First-principles data

Crystal, Symmetry, Case, Theory, Remark, Result
3C-carborundum, F-43m, "gold-for-carbon substitution, charge state +2, 1 unpaired electron, free-carrier scattering neglected", r²SCAN + T-matrix and Boltzmann transport, "this method missed its lab check on dopants that give free carriers; the defect's scattering is probably a little low; leaves out scattering by the defect's spin or reorientation; may not be converged in the phonon mesh; rough, as it's largely extrapolated to long waves; rough, as its electronic state depends on the k-points; its structure depends on the supercell's size", lattice part of the thermal conductivity at room temperature with 1 × 10²¹ defects per cm³ 29.6 W/m·K
α-aluminum(III) oxide, R-3c, "iron at an interstitial site, neutral defect with 2 unpaired electrons, concentration 1 × 10²⁰ cm⁻³, directionally averaged", HSE06 (partly with r²SCAN force constants) + T-matrix and Boltzmann transport, the same calculation in r2SCAN missed its lab check; leaves out scattering by the defect's spin or reorientation; may not be converged in the phonon mesh, "kL (T = 300 K, boundary scattering length 20 nm) 10.2 W/m·K; kL (T = 300 K, boundary scattering length 100 nm) 15.1 W/m·K; kL (T = 300 K, boundary scattering length 1000 nm) 21.1 W/m·K"